Calculated properties

Nd(CN2)F (P-6m2) / r2SCANh (remark: 4f levels left out) / calculated smallest direct gap: 4.02 eV
Cu₃Ga₄LiS₈ (P4̄) / r²SCAN / V/N: 19 Å^3/atom